First-principles data

Q: What does PBEsol give for a (110) thin film of Cu1 Ni2 Sb1 (about 10 Å thick, with Au for the outermost Cu)?
A: The computed energy gap is 0.0 eV.

Task: estimate the r2SCAN+SOC result for a neutral Pt vacancy (site 5 of 5) in WPt14Pd [P4/mmm] (32-atom cell, from the pure elements) (remark: doubtful: it includes the strain energy of another functional's geometry).
Answer: formation enthalpy 1.1 eV